Calculated properties

Sc transport along the (10-12)/[1-210] symmetric tilt grain boundary in hexagonal close-packed Ru by RPBE (remark: the same calculation in r2SCAN missed its lab check) -> migration energy of the Sc–vacancy pair on Ru sites along [1-210] 2.25 eV, migration energy of the Sc–vacancy pair on Ru sites along [10-1-1] 3.04 eV